Q: What does r2SCAN+rVV10 give for the reaction Ga-N-H* + AlMe3 → Ga-N-AlMe2* + CH4 (next cycle's ligand exchange; following N-H* + GaMe3 → N-GaMe2* + CH4 and then N-GaMe2* + NH3 → N-GaMe(NH2)* + CH4 and then N-GaMe(NH2)* + NH3 → N-Ga(NH2)2* + CH4; the grafted Ga is bonded to one N and one NH2 of the surface) on β-phase Si3N4(0001) at coverages of 6.0 NH2 nm⁻² and 6.0 NH nm⁻² (1.50 nm² cell)?
A: The length of the new Al-N bond in the product is 1.77 Å.